First-principles data

Formula	Symmetry	Case	Functional	Result
Hf2Nb2Rh	I4/mmm	dilute Si dopant	DFT (r2SCAN)	Si solution enthalpy -1.01 eV; solution energy of Si at the solubility limit 1.36 eV; ΔV per Si atom 1.7 Å³
Ra12CaAu7	R-3	-	DFT (r2SCAN)	D_calc 6.82 g cm⁻³; decomposition energy (negative if stable) 35 meV/atom; cohesion energy 2.70 eV atom⁻¹; N(EF) 0.68 per eV per atom
Ag7Sn3	C2/m	-	r2SCAN+rVV10	shear modulus 20 GPa; Young's modulus (Y) 56 GPa
Ni2Te	P4/nmm	-	r2SCAN+rVV10	net magnetization 0.0 μB/atom